Calculated properties

crystal  case  theory  remark  result
bare cubic TaN(100), distorted  surface Ta atom (bonded to 5 N, and to F of the adsorbate; 0.5 Å below the adsorbate-free surface's top heavy atom; one of 2 alike) beside reacted CF4 (split into CF2 (on Ta) and 2 × F (on Ta)), coverage 0.65 per nm²  PBEsol ΔSCF on r2SCAN+rVV10 geometries  its lab check passed, but had no case like this; the thin slab distorts; the surface is metastable, as it has a lower form; the slab is probably too thin, so it may be 0.4 eV off; its calibration, in a metal, may not carry over; other products may be lower  Ta 4f7/2 core-level binding energy (CLBE, Fermi-level reference, aligned to one measured peak) 24.12 eV
(101) surface of α-cristobalite SiO2 with a single-silanol density of 4.9 nm⁻²  Ta atom (in C8H24N4Ta; bonded to 4 N, and to O of the surface) of the adsorbed product of the step O-H* + Ta(NMe2)5 → O-Ta(NMe2)4* + HNMe2, surface coverage 0.61 nm⁻²  PBEsol ΔSCF on r2SCAN+rVV10 geometries  its lab check passed, but had no case like this; its calibration, in a metal, may not carry over; the product may have lower forms; less sure for a transition metal in a compound  Ta 4f7/2 BE (vs. E_vac of the adsorbate-free surface, one-point calibration to experiment) 29.77 eV